Simulation summary

Within HSE06, BaB₂C₄ in Ama2 is found to have a calculated energy band gap of 0.0 eV.
ZrI₂Br in C2/m was studied in HSE06, where its calculated energy band gap equals 1.2 eV.
ReMgO₃ in R-3 was studied in r2SCAN, where its calculated energy band gap equals 1.5 eV.
Within r2SCAN, LiCaRhCl6 in P-31c is found to have a calculated energy band gap of 2.0 eV.
Rb9Ni8O17 in Cm was studied in r2SCAN+U, where its calculated energy band gap equals 0.0 eV.
Within r2SCAN, CuCd2O3 in Immm is found to have a calculated energy band gap of 0.0 eV.
Within HSE06, Ag₂Cs₄Te₃ in Cmcm is found to have a calculated energy band gap of 2.2 eV.
Pd₃Y₄ in I-43d was studied in PBEsol, where its calculated energy band gap equals 0.0 eV.